Relaxed structures from a DFT study of these cases:
- a regular Si-Si bond with added NH near the interface of SiO2 on Si(001)
- a regular Si-Si bond near the interface of SiO2 on Si(001)

They can include metastable forms and reference structures, such as a clean host or a free molecule. Learned potentials proposed many of the starting structures, and made any amorphous part.

A periodic cell (H7NO86Si166, charge +2), relaxed in r2SCAN:
260
Lattice="12.1738 0 0 0 12.1738 0 -0.3008 0.1299 29.8115" pbc="T T T"
O 5.724 5.843 0.106
Si 9.42 11.344 0.06
O 3.81 1.378 0.162
N 7.755 7.617 0.25
Si 2.483 8.965 0.37
Si 2.253 0.929 0.479
O 10.385 10.117 0.471
Si 7.149 10.776 0.555
Si 5.262 1.937 0.679
Si 11.934 3.93 0.708
Si 4.19 5.391 0.662
Si 11.778 7.724 0.668
Si 9.593 3.279 0.856
O 9.985 0.367 0.974
Si 6.922 6.292 1.107
Si 2.345 10.989 1.642
Si 3.468 7.305 1.782
Si 7.424 8.81 1.785
Si 6.097 0.14 1.936
Si 1.107 2.413 1.922
Si 10.965 9.498 1.905
Si 12.11 5.877 1.976
Si 4.737 3.667 2.123
Si 8.389 4.815 2.139
Si 9.695 1.4 2.221
Si 5.512 7.795 2.974
Si 4.192 11.505 3.116
Si 0.566 10.436 3.156
Si 1.765 6.624 3.288
Si 9.149 9.087 3.343
Si 7.835 0.658 3.414
Si 2.874 3.051 3.362
Si 10.261 5.537 3.395
Si 11.602 1.776 3.454
Si 6.594 4.151 3.47
Si 1.133 8.541 4.537
Si 4.849 9.701 4.512
Si 3.554 1.141 4.59
Si 6.04 6.099 4.642
Si 10.89 3.657 4.704
Si 2.367 4.876 4.731
Si 8.467 10.942 4.663
Si -0.027 12.099 4.725
Si 7.217 2.385 4.834
Si 9.674 7.313 4.772
Si 2.999 9.092 5.905
Si 1.792 0.567 6.038
Si 5.33 1.773 6.044
Si 4.211 5.503 6.029
Si 11.545 7.956 6.028
Si 6.617 10.311 5.977
Si 10.286 11.535 6.044
Si 9.077 3.047 6.088
Si 0.528 4.288 6.064
Si 7.823 6.706 6.066
Si 9.686 1.202 7.401
Si 1.157 2.428 7.376
Si 4.799 3.648 7.378
Si 8.443 4.873 7.425
Si -0.061 6.118 7.404
Si 3.583 7.323 7.375
Si 7.222 8.529 7.411
Si 10.892 9.735 7.422
Si 2.407 10.911 7.355
Si 5.987 12.133 7.379
Si 7.832 0.6 8.725
Si 11.51 1.831 8.749
Si 2.971 3.062 8.739
Si 0.565 10.351 8.742
Si 6.611 4.247 8.764
Si 10.282 5.502 8.758
Si 1.768 6.706 8.753
Si 5.401 7.914 8.767
Si 9.057 9.122 8.777
Si 4.183 11.533 8.757
Si 3.577 1.225 10.09
Si 7.241 2.426 10.111
Si 10.909 3.669 10.111
Si 2.386 4.879 10.118
Si 5.996 6.071 10.138
Si 9.646 7.284 10.144
Si 1.135 8.522 10.103
Si 4.797 9.735 10.131
Si 8.448 10.974 10.106
Si -0.047 12.196 10.107
Si 1.757 0.647 11.483
Si 5.401 1.826 11.451
Si 9.072 3.08 11.465
Si 0.577 4.261 11.477
Si 4.18 5.477 11.53
Si 7.821 6.663 11.515
Si 11.486 7.907 11.469
Si 2.956 9.117 11.455
Si 6.622 10.383 11.473
Si 10.278 11.607 11.45
Si 9.694 1.279 12.824
Si -0.028 6.083 12.821
Si 7.195 8.535 12.797
Si 10.843 9.755 12.773
Si 2.345 10.95 12.773
Si 6.005 12.212 12.842
Si 1.192 2.47 12.899
Si 4.817 3.62 12.86
Si 8.452 4.846 12.919
Si 3.538 7.329 12.865
Si 8.998 9.194 14.127
Si 0.508 10.323 14.097
Si 4.145 11.545 14.145
Si 7.84 0.748 14.171
Si 11.499 1.896 14.223
Si 10.358 5.495 14.2
Si 5.377 7.975 14.177
Si 3.053 2.999 14.295
Si 6.591 4.216 14.289
Si 1.742 6.681 14.263
Si 9.733 7.398 15.439
Si 8.368 11.062 15.442
Si -0.09 12.15 15.431
Si 5.982 6.157 15.491
Si 3.593 1.094 15.641
Si 2.511 4.878 15.614
Si 1.061 8.543 15.559
Si 4.774 9.777 15.566
Si 10.918 3.7 15.661
Si 7.168 2.396 15.771
Si 7.945 6.61 16.657
Si 10.278 11.445 16.725
Si 1.778 0.101 16.836
Si 2.831 9.344 16.845
Si 6.436 10.94 16.788
Si 8.889 3.573 16.946
Si 0.678 4.322 16.937
Si 11.262 8.472 16.895
Si 5.544 1.064 17.006
Si 4.315 5.566 17.022
O 8.295 5.09 17.143
O 10.733 9.964 17.252
O 2.32 10.814 17.345
O 0.381 5.787 17.583
H 4.811 4.337 17.712
H 10.032 0.163 17.89
O 7.844 7.66 17.899
O 1.27 0.772 18.229
O 1.019 3.358 18.209
O 3.058 8.405 18.181
O 6.873 10.183 18.187
O 11.388 7.875 18.407
O 9.204 3.175 18.504
Si 4.144 7.283 18.67
Si 11.739 6.37 18.849
Si 7.016 8.694 18.817
O 10.378 5.533 19.031
O 5.53 8.083 18.959
Si 1.583 2.112 19.066
Si 4.612 1.396 19.204
O 3.196 2.226 19.232
Si 9.681 4.221 19.663
O 4.338 12.065 19.798
O 0.505 6.362 20.147
O 3.751 6.645 20.119
O 5.611 2.198 20.198
O 7.822 8.839 20.204
O 0.804 2.005 20.483
O 10.808 3.482 20.516
O 8.468 4.723 20.581
H 2.141 11.051 20.58
O 6.112 5.758 20.873
O 7.998 1.515 21.026
Si 3.475 11.44 21.041
O 10.591 0.923 21.121
O 8.708 11.188 21.108
Si 11.547 2.241 21.202
H 2.048 8.565 21.286
Si 4.707 6.371 21.408
Si 6.558 2.064 21.503
Si 8.12 9.737 21.515
Si 9.104 0.491 21.61
Si 7.286 4.96 21.635
Si 0.568 6.908 21.661
O 4.201 10.133 21.661
O 1.806 7.907 21.94
O 11.312 7.606 21.967
O 3.353 0.392 22.2
O 6.741 3.528 22.165
O 5.054 7.737 22.191
O 6.728 9.851 22.324
O 4.035 5.263 22.375
O 9.223 9.069 22.47
O 5.878 1.081 22.612
O 0.761 5.633 22.633
Si 5.232 9.29 22.566
O 11.751 2.691 22.746
O 7.717 5.831 22.944
Si 10.423 8.25 23.138
O 9.006 0.609 23.227
Si 4.363 1.152 23.202
O 3.932 2.702 23.21
O 9.921 4.607 23.339
Si 3.893 4.247 23.619
Si 10.997 3.541 23.899
Si 8.949 5.726 23.988
O 9.765 7.11 24.092
O 11.377 9.154 24.102
Si 1.081 5.306 24.173
O 4.953 9.464 24.168
O 2.464 4.513 24.318
O 11.289 0.229 24.377
Si 9.857 0.959 24.541
O 4.274 0.446 24.67
O 10.124 2.527 24.798
O -0.078 4.34 24.774
O 5.022 4.522 24.764
O 1.71 12.018 24.882
O 1.143 6.692 24.993
O 4.763 7.076 25.124
Si 5.403 8.532 25.41
O 8.473 5.362 25.503
Si 0.225 12.156 25.51
O 7.037 8.527 25.552
Si 11.192 9.408 25.695
Si 3.084 12.283 25.711
O 9.078 0.464 25.845
Si 4.882 5.665 25.896
O 9.582 9.547 25.852
O -0.215 10.747 26.211
Si 1.058 7.393 26.437
Si 8.101 9.364 26.437
O 0.284 1.29 26.502
O 2.213 8.526 26.526
O 11.795 8.155 26.558
O 2.888 1.397 26.69
O 7.449 10.814 26.743
O 3.269 11.012 26.696
O 3.618 5.326 26.837
O 6.196 5.837 26.823
Si 7.677 5.214 26.892
O 4.803 8.993 26.855
Si 8.28 12.15 27.122
Si 3.301 9.491 27.222
O 7.438 3.664 27.253
Si 1.515 1.918 27.378
O 1.645 3.545 27.484
O 1.269 6.213 27.558
O 7.273 1.092 27.705
Si 2.341 4.993 27.757
O 8.344 8.615 27.856
O 8.461 5.984 28.128
O 9.335 11.78 28.304
Si 7.278 2.549 28.396
O 1.248 1.239 28.836
Si 8.776 7.418 28.81
O 3.054 9.397 28.83
H -0.158 4.279 29.105
H 6.08 10.516 29.15
O 5.899 2.629 29.261
O 8.571 2.766 29.345
O 2.899 5.007 29.293
O 10.259 7.484 29.401
H 6.761 8.146 29.415
O 0.687 8.472 29.784

A periodic cell (H7NO86Si166), relaxed in r2SCAN:
260
Lattice="12.1738 0 0 0 12.1738 0 -0.3008 0.1299 29.8115" pbc="T T T"
Si 9.451 11.347 0.079
O 3.827 1.372 0.176
N 7.665 7.606 0.309
Si 2.459 8.946 0.395
Si 2.273 0.922 0.511
O 10.405 10.095 0.456
Si 4.221 5.369 0.602
Si 7.195 10.811 0.588
Si 5.274 1.931 0.726
Si 11.951 3.916 0.73
Si 11.753 7.717 0.698
Si 9.624 3.249 0.879
O 10.073 0.323 1.015
Si 6.757 6.242 1.156
Si 3.499 7.285 1.748
Si 2.367 10.983 1.67
Si 7.389 8.835 1.797
Si 10.968 9.51 1.919
Si 6.11 0.142 1.978
Si 1.135 2.42 1.95
Si 8.419 4.854 2.026
Si 12.117 5.871 1.993
Si 4.757 3.693 2.129
Si 9.736 1.389 2.225
Si 5.57 7.72 2.893
Si 0.573 10.447 3.165
Si 4.211 11.491 3.164
Si 1.788 6.64 3.266
Si 9.137 9.118 3.326
Si 7.865 0.67 3.429
Si 2.902 3.071 3.379
Si 6.655 4.185 3.426
Si 10.238 5.538 3.369
Si 11.619 1.794 3.48
Si 1.155 8.551 4.54
Si 4.859 9.624 4.483
Si 3.564 1.145 4.588
Si 6.048 6.114 4.619
Si 10.891 3.686 4.706
Si 2.383 4.905 4.731
Si 9.668 7.329 4.747
Si 8.458 10.947 4.678
Si -0.02 12.11 4.74
Si 7.226 2.417 4.815
Si 3.014 9.133 5.913
Si 1.804 0.576 6.049
Si 5.346 1.787 6.037
Si 4.238 5.519 6.026
Si 11.544 7.964 6.008
Si 6.582 10.326 5.968
Si 10.282 11.544 6.049
Si 9.082 3.062 6.088
Si 0.538 4.307 6.059
Si 7.818 6.719 6.053
Si 9.686 1.216 7.402
Si 1.163 2.444 7.372
Si 4.797 3.658 7.37
Si 8.45 4.896 7.415
Si -0.058 6.135 7.397
Si 3.588 7.343 7.361
Si 7.218 8.548 7.393
Si 10.895 9.741 7.417
Si 2.396 10.912 7.366
Si 6.003 12.145 7.373
Si 7.833 0.619 8.729
Si 11.512 1.847 8.746
Si 2.977 3.071 8.738
Si 1.775 6.722 8.742
Si 0.556 10.37 8.748
Si 4.188 11.549 8.749
Si 6.614 4.262 8.754
Si 10.287 5.515 8.754
Si 5.404 7.928 8.758
Si 9.052 9.133 8.765
Si 3.575 1.233 10.087
Si 7.244 2.446 10.109
Si 10.91 3.684 10.109
Si 2.386 4.893 10.11
Si 5.996 6.084 10.129
Si 9.646 7.298 10.138
Si 1.134 8.534 10.098
Si 4.799 9.749 10.121
Si 8.447 10.985 10.101
Si -0.055 12.21 10.109
Si 5.4 1.84 11.446
Si 2.957 9.13 11.447
Si 1.756 0.656 11.481
Si 9.07 3.097 11.467
Si 0.578 4.274 11.474
Si 4.179 5.491 11.522
Si 7.82 6.674 11.509
Si 11.486 7.917 11.465
Si 6.621 10.391 11.467
Si 10.273 11.617 11.451
Si 9.688 1.29 12.82
Si -0.031 6.092 12.822
Si 7.194 8.544 12.795
Si 10.841 9.763 12.772
Si 2.341 10.958 12.77
Si 6.002 12.222 12.834
Si 1.19 2.481 12.896
Si 4.813 3.633 12.854
Si 8.45 4.861 12.921
Si 3.535 7.342 12.859
Si 8.997 9.199 14.124
Si 0.509 10.327 14.095
Si 4.142 11.555 14.139
Si 7.836 0.754 14.167
Si 11.495 1.901 14.218
Si 10.355 5.505 14.202
Si 5.372 7.984 14.172
Si 3.052 3.012 14.292
Si 6.583 4.229 14.287
Si 1.74 6.695 14.26
Si 9.73 7.407 15.446
Si 8.368 11.069 15.441
Si -0.094 12.155 15.426
Si 5.975 6.172 15.497
Si 3.586 1.103 15.637
Si 2.504 4.889 15.614
Si 1.058 8.551 15.567
Si 4.771 9.787 15.563
Si 10.907 3.7 15.658
Si 7.157 2.402 15.763
Si 7.941 6.616 16.655
Si 10.279 11.449 16.723
Si 1.772 0.109 16.83
Si 2.83 9.359 16.841
Si 6.436 10.943 16.781
Si 8.874 3.575 16.937
Si 0.668 4.32 16.925
Si 11.259 8.479 16.896
Si 5.537 1.064 17.001
Si 4.307 5.574 17.029
O 8.281 5.091 17.143
O 10.732 9.971 17.267
O 2.32 10.827 17.35
O 0.354 5.783 17.572
H 4.805 4.354 17.734
H 10.033 0.169 17.887
O 7.846 7.656 17.912
O 1.26 0.78 18.226
O 1.023 3.37 18.209
O 3.066 8.424 18.186
O 6.872 10.185 18.187
O 11.376 7.874 18.411
O 9.171 3.171 18.503
Si 4.146 7.301 18.67
Si 11.705 6.36 18.833
Si 7.021 8.7 18.819
O 10.335 5.534 19.007
O 5.536 8.084 18.977
Si 1.577 2.117 19.061
Si 4.606 1.386 19.197
O 3.19 2.221 19.237
Si 9.658 4.219 19.652
O 4.335 12.06 19.803
O 0.449 6.302 20.144
O 5.604 2.193 20.192
O 3.737 6.711 20.155
O 7.82 8.85 20.212
O 0.795 2.016 20.479
O 10.799 3.49 20.496
O 8.46 4.719 20.594
H 2.141 11.031 20.575
O 6.113 5.769 20.875
O 7.988 1.515 21.034
Si 3.465 11.431 21.043
O 10.582 0.934 21.113
H 2.391 7.978 21.095
O 8.708 11.193 21.123
Si 11.536 2.254 21.193
Si 4.721 6.385 21.424
Si 6.542 2.059 21.501
Si 8.121 9.74 21.526
Si 9.101 0.498 21.619
Si 7.278 4.957 21.646
Si 0.535 6.912 21.632
O 4.223 10.152 21.684
O 1.695 8.028 21.759
O 11.29 7.587 21.998
O 3.333 0.398 22.19
O 6.719 3.526 22.16
O 5.048 7.747 22.216
O 6.736 9.849 22.346
O 4.029 5.27 22.365
O 9.22 9.065 22.477
O 5.862 1.075 22.607
O 0.779 5.649 22.616
Si 5.237 9.304 22.598
O 11.733 2.706 22.735
O 7.694 5.819 22.963
O 9.015 0.624 23.233
Si 4.343 1.151 23.197
O 3.927 2.706 23.194
Si 10.404 8.239 23.165
O 9.89 4.598 23.354
Si 3.885 4.25 23.612
Si 10.985 3.545 23.902
Si 8.921 5.713 24.02
O 9.733 7.101 24.108
O 11.352 9.143 24.127
Si 1.077 5.321 24.16
O 4.962 9.469 24.197
O 2.452 4.51 24.297
O 11.297 0.222 24.378
Si 9.866 0.952 24.556
O 4.257 0.445 24.661
O 5.014 4.53 24.748
O 10.139 2.521 24.811
O -0.088 4.361 24.756
O 1.702 11.998 24.886
O 1.144 6.704 24.978
O 4.747 7.08 25.125
Si 5.399 8.527 25.444
O 8.456 5.345 25.529
Si 0.221 12.136 25.524
O 7.03 8.525 25.592
Si 11.175 9.386 25.726
Si 3.077 12.269 25.715
O 9.089 0.44 25.846
Si 4.868 5.664 25.897
O 9.569 9.509 25.898
O -0.228 10.731 26.22
Si 1.06 7.381 26.441
O 0.282 1.261 26.521
O 2.211 8.516 26.522
Si 8.089 9.353 26.503
O 11.794 8.133 26.568
O 2.882 1.38 26.689
O 3.273 10.994 26.684
O 3.598 5.306 26.814
O 6.184 5.844 26.803
O 7.459 10.82 26.764
Si 7.659 5.221 26.934
O 4.79 8.978 26.882
Si 8.298 12.153 27.147
Si 3.286 9.482 27.244
O 7.418 3.675 27.293
Si 1.513 1.898 27.398
O 1.627 3.525 27.446
O 1.262 6.188 27.538
O 7.29 1.109 27.687
Si 2.329 4.964 27.753
O 8.305 8.623 27.923
O 8.428 6.008 28.148
O 9.367 11.799 28.314
Si 7.296 2.544 28.433
O 3.011 9.406 28.835
O 1.267 1.232 28.856
Si 8.692 7.42 28.909
H -0.122 4.268 29.131
H 6.119 10.588 29.174
O 5.922 2.592 29.296
O 8.613 2.736 29.343
O 2.873 4.953 29.278
O 10.193 7.48 29.468
H 6.675 8.152 29.48
O 5.429 5.841 29.758
O 0.656 8.468 29.785

A periodic cell (H7NO86Si166, charge +2), relaxed in r2SCAN:
260
Lattice="12.1738 0 0 0 12.1738 0 -0.3008 0.1299 29.8115" pbc="T T T"
O 1.053 8.304 0
Si 9.371 11.23 0.145
O 3.791 1.372 0.221
O 5.808 6.057 0.216
Si 2.528 8.958 0.382
O 10.359 9.979 0.42
Si 2.231 0.935 0.506
Si 11.827 7.601 0.555
Si 5.275 1.91 0.665
Si 11.876 3.886 0.712
Si 4.321 5.535 0.692
Si 7.101 10.56 0.673
Si 9.518 3.229 0.843
Si 7.238 6.666 0.804
O 9.939 0.175 1.161
Si 2.298 10.983 1.681
Si 6.081 0.081 1.94
Si 3.463 7.355 1.909
Si 10.867 9.331 1.856
Si 1.07 2.423 1.957
Si 8.37 4.948 1.968
Si 12.084 5.833 2.009
Si 4.759 3.703 2.078
Si 7.07 8.62 2.08
Si 9.639 1.374 2.239
Si 0.46 10.372 3.12
Si 4.134 11.559 3.154
Si 2.875 3.107 3.33
Si 1.709 6.637 3.303
Si 9.011 9.06 3.331
Si 7.771 0.683 3.447
Si 6.602 4.285 3.382
Si 10.189 5.542 3.358
Si 5.224 8.024 3.356
Si 11.544 1.79 3.473
Si 3.51 1.202 4.595
Si 1.071 8.552 4.577
Si 10.835 3.686 4.708
Si 2.325 4.893 4.747
Si 5.947 6.156 4.675
Si 4.673 9.834 4.702
Si 8.42 10.947 4.676
Si 12.085 12.08 4.706
Si 7.165 2.486 4.789
Si 9.609 7.319 4.771
Si 1.729 0.582 6.024
Si 5.301 1.832 6.035
Si 11.471 7.957 6.036
Si 2.862 9.162 6.02
Si 6.565 10.364 6.023
Si 9.023 3.069 6.086
Si 0.478 4.3 6.065
Si 4.161 5.502 6.064
Si 7.763 6.718 6.075
Si 10.229 11.548 6.053
Si 9.635 1.223 7.408
Si 1.098 2.435 7.379
Si 4.738 3.657 7.415
Si 8.392 4.891 7.436
Si 12.063 6.13 7.416
Si 3.526 7.342 7.398
Si 7.166 8.55 7.424
Si 10.838 9.748 7.435
Si 2.306 10.965 7.426
Si 5.961 12.193 7.396
Si 7.793 0.631 8.75
Si 11.454 1.847 8.759
Si 2.915 3.054 8.756
Si 6.569 4.259 8.78
Si 10.237 5.509 8.769
Si 1.719 6.711 8.768
Si 5.353 7.925 8.782
Si 9.002 9.136 8.785
Si 0.479 10.384 8.787
Si 4.14 11.568 8.763
Si 12.059 0.046 10.139
Si 3.531 1.232 10.118
Si 7.206 2.447 10.135
Si 10.864 3.681 10.126
Si 2.335 4.879 10.127
Si 5.954 6.082 10.148
Si 9.602 7.298 10.147
Si 1.092 8.537 10.11
Si 4.754 9.758 10.131
Si 8.403 10.989 10.116
Si 1.709 0.647 11.499
Si 5.366 1.833 11.463
Si 9.036 3.09 11.486
Si 0.539 4.259 11.493
Si 4.142 5.475 11.533
Si 7.786 6.668 11.526
Si 11.447 7.914 11.475
Si 2.915 9.127 11.463
Si 6.577 10.388 11.48
Si 10.219 11.617 11.475
Si 9.652 1.284 12.841
Si -0.06 6.091 12.82
Si 7.159 8.539 12.801
Si 10.806 9.758 12.779
Si 2.303 10.951 12.788
Si 5.971 12.214 12.849
Si 1.159 2.466 12.913
Si 4.784 3.624 12.865
Si 8.418 4.854 12.932
Si 3.508 7.33 12.86
Si 8.965 9.189 14.144
Si 0.465 10.316 14.121
Si 7.804 0.74 14.181
Si 11.468 1.881 14.229
Si 10.338 5.494 14.208
Si 5.347 7.966 14.193
Si 4.109 11.541 14.15
Si 3.034 2.99 14.299
Si 6.561 4.214 14.299
Si 1.717 6.677 14.271
Si 9.707 7.39 15.443
Si 5.954 6.149 15.507
Si 8.344 11.056 15.454
Si -0.124 12.144 15.456
Si 3.577 1.089 15.648
Si 10.904 3.689 15.648
Si 2.504 4.871 15.607
Si 1.027 8.528 15.566
Si 4.744 9.774 15.565
Si 7.131 2.385 15.768
Si 7.928 6.585 16.683
Si 1.763 0.1 16.839
Si 6.409 10.934 16.798
Si 10.25 11.427 16.76
Si 8.875 3.543 16.914
Si 0.674 4.305 16.923
Si 11.231 8.448 16.932
Si 2.801 9.336 16.86
Si 5.522 1.057 17.024
Si 4.294 5.553 17.05
O 8.277 5.058 17.142
O 10.708 9.941 17.279
O 2.292 10.806 17.345
O 0.373 5.79 17.519
H 4.787 4.316 17.725
H 9.998 0.132 17.932
O 7.829 7.633 17.92
O 1.281 0.786 18.227
O 1.031 3.369 18.21
O 3.041 8.392 18.186
O 6.859 10.164 18.182
O 9.222 3.089 18.444
O 11.355 7.822 18.428
Si 4.128 7.28 18.695
Si 11.738 6.305 18.824
Si 7.006 8.684 18.833
O 10.401 5.429 18.965
O 5.517 8.075 18.961
Si 1.598 2.12 19.073
Si 4.614 1.383 19.234
O 3.211 2.24 19.244
Si 9.684 4.133 19.612
O 4.316 12.058 19.81
O 0.522 6.227 20.1
O 5.653 2.155 20.207
O 3.722 6.694 20.172
O 7.817 8.841 20.208
O 8.421 4.663 20.433
O 0.814 1.992 20.477
O 10.772 3.397 20.507
H 2.161 11.028 20.668
O 6.089 5.734 20.798
O 8.057 1.516 21.073
H 2.407 7.989 21.103
O 8.705 11.176 21.143
Si 3.505 11.413 21.088
O 10.627 0.864 21.18
Si 11.562 2.196 21.216
Si 4.73 6.352 21.425
Si 6.603 2.056 21.519
Si 7.296 4.95 21.533
Si 8.162 9.705 21.537
Si 0.587 6.841 21.596
O 4.3 10.117 21.641
Si 9.131 0.461 21.675
O 1.667 8.033 21.715
O 11.294 7.425 21.928
O 6.763 3.543 22.135
O 5.083 7.711 22.207
O 3.432 0.357 22.258
O 4.066 5.248 22.393
O 9.317 9.025 22.41
O 6.798 9.778 22.392
O 5.944 1.082 22.641
O 0.908 5.601 22.585
Si 5.279 9.266 22.592
O 11.811 2.675 22.737
O 7.81 5.875 22.759
Si 10.487 8.175 23.096
Si 4.433 1.146 23.247
O 3.992 2.694 23.222
O 10.009 4.605 23.185
O 9.028 0.562 23.292
Si 3.945 4.235 23.653
Si 8.996 5.682 23.846
Si 11.031 3.546 23.857
O 11.545 9.059 23.965
Si 1.148 5.3 24.149
O 9.778 7.079 24.082
O 4.957 9.445 24.177
O 11.343 0.306 24.4
O 2.513 4.481 24.352
Si 9.88 0.971 24.597
O 4.376 0.474 24.729
O -0.055 4.37 24.727
O 10.12 2.563 24.759
O 5.094 4.519 24.767
O 1.225 6.702 24.935
O 1.812 12.13 24.865
O 8.428 5.116 25.244
O 4.923 7.065 25.189
Si 5.5 8.555 25.422
O 7.133 8.586 25.432
Si 11.327 9.45 25.533
O 9.72 9.763 25.498
Si 0.321 12.229 25.488
Si 3.164 0.147 25.753
O 9.137 0.479 25.932
Si 5.036 5.64 25.935
O -0.059 10.76 26.095
Si 8.362 9.281 26.231
Si 1.14 7.419 26.377
O 11.885 8.207 26.45
O 0.374 1.347 26.505
O 2.316 8.53 26.49
Si 7.83 4.969 26.729
O 3.304 11.026 26.713
O 2.971 1.417 26.757
O 6.394 5.715 26.814
O 3.758 5.327 26.869
O 4.894 9.04 26.855
O 7.697 10.62 26.878
O 7.469 3.439 27.115
O 8.993 8.211 27.241
Si 3.377 9.498 27.225
Si 8.364 12.062 27.197
Si 1.592 1.965 27.415
O 1.358 6.239 27.495
O 1.77 3.587 27.564
O 7.239 0.922 27.73
Si 2.457 5.059 27.781
O 8.919 5.594 27.776
Si 7.261 2.419 28.342
Si 9.139 7.095 28.374
O 9.378 11.83 28.439
O 3.094 9.382 28.835
O 1.256 1.274 28.856
H 7.394 8.343 29.035
H -0.154 4.264 29.131
O 10.574 7.227 29.132
O 5.872 2.553 29.198
H 6.036 10.426 29.233
O 8.524 2.686 29.323
O 2.994 5.204 29.317
N 7.825 7.484 29.356
